Calculations on an S atom (bonded to 4 W of the surface) of reacted COS (split into CO (on W) and S (on W)) on pristine tungsten (110) substrate (θ = 0.88 nm⁻²) with PBEsol ΔSCF on r2SCAN+rVV10 geometries (remark: not checked against measurements; other products may be lower) yield a ΔBE(S 2p3/2) vs. S bonded to C in COS(g) (adsorbate-free surface work function Φ added) of -3.74 eV.
With PBEsol ΔSCF on r2SCAN+rVV10 geometries, we obtain for an S atom (bonded to H and C, and to Ta of the surface) of intact adsorbed BuSH on clean, distorted cubic TaN(100) surface (θ = 0.65 nm⁻²) (remark: not checked against measurements; the thin slab distorts; the surface is metastable, as it has a lower form; the slab is probably too thin, so it may be 0.4 eV off) a core-level S 2p3/2 binding-energy shift (relative to S bonded to H and C in gaseous BuSH, after adding the adsorbate-free surface's work function) of -1.21 eV.
Calculations on an S atom (bonded to H and C, and to Zn of the surface; donating an H bond to O) of intact adsorbed EtSH on hydroxylated wurtzite ZnO(0001) with a bridging OH density of 5.6 × 10¹⁴ cm⁻² (θ = 0.92 nm⁻²) with HSE06 ΔSCF on r2SCAN+rVV10 geometries (remark: not checked against measurements; the slab has an unscreened polarization field; at best metastable, as a reacted form is lower; a bond of the surface opens) yield a S 2p3/2 core-level shift (CLS) referenced to S bonded to H and C in gas-phase C2H5SH of -1.80 eV.
With PBEsol ΔSCF on r2SCAN+rVV10 geometries, we obtain for an S atom (in SH; bonded to H, and to In of the surface) of the adsorbed product of the step H2S → SH* + H* (H2S dissociates at a bond to H) on clean (110) surface of InP (θ = 0.68 nm⁻²) (remark: not checked against measurements; the product may have lower forms) a ΔBE(S 2p3/2) vs. gas-phase H$_{2}$S (reference S bonded to 2 H) of -4.04 eV.
With CCSD(T) with a fixed core hole on r2SCAN+rVV10 geometries, we obtain for an S atom (bonded to H and C) of gaseous butanethiol (BuSH) (free molecule) a ΔBE(S 2p3/2) vs. gas-phase H$_{2}$S (reference S bonded to 2 H) of -1.05 eV.
With PBEsol ΔSCF on r2SCAN+rVV10 geometries, we obtain for an S atom (in F2S, which has no bond to the surface; bonded to 2 F) of reacted SF4 (split into F2S (with no bond to the surface) and 2 × F (on Si)) on chlorine-passivated Si(100)-2×1 surface with a single Cl on every dimer atom (θ = 0.85 nm⁻²) (remark: not checked against measurements; other products may be lower; less sure, as electrons probably drifted into a level that the hole pulls down) a ΔBE(S 2p3/2) vs. gas-phase SF$_{4}$ (reference S bonded to 4 F) of -5.76 eV.